DFT results

DFT-r2SCAN run on Y6PtSe3S2 [C2/m, #12] finished: volume = 23.3 Å³/atom
DFT-r2SCAN run on Y4Ir2Ga [R-3m, #166] finished: volume = 23.2 Å³/atom